DFT results

With HSEsol+SOC, we obtain for Sc6As2PSb3 in C2/m an atomic volume of 21.8 Å³ per atom.
With v2-sregTM, we obtain for a (010) slab of IrFe5 in Cmmm, No. 65 (17.3-Å-thick slab) a DOS near E_F (about ±0.2 eV) of 0.792 states/eV per atom, a spin polarization near the Fermi level of -31.55 % and a largest single-site spin moment (m_max) of 3.103 μB.
Calculations on Cs8In4SeCl19 in I4/mmm with PBEsol yield a largest single-site spin moment (m_max) of 0.567 μB.
Calculations on Mg5AgZn2 in Fmmm with r2SCAN yield a cell length a of 9.923 Å, a unit-cell edge length b of 9.973 Å and a lattice parameter c of 12.54 Å.